DFT results

the first intermediate in the aqueous cleavage of the Sc-O bond of ScF2(H2O)-OSc(OH)2(H2O) (a cluster model of Sc2O3) by F⁻, 3 further explicit waters, etchant at 1 mol/L, a path on which the metal first binds the new group; at this point: with the bond whole and a new group other than water on the metal / B3LYP-D4/C-PCM / Sc–O distance to the leaving group 2.132 Å
the third transition state in the aqueous cleavage of the Sc-O bond of ScF2(H2O)-OSc(OH)2(H2O) (a cluster model of Sc2O3) by HF2⁻, 3 further explicit waters, etchant at 1 mol/L, a path on which the metal first binds the new group; at this point: 2 H transfers / B3LYP-D4/C-PCM / Sc–O distance to the leaving group 2.347 Å / modulus of the imaginary frequency ωi 818 cm⁻¹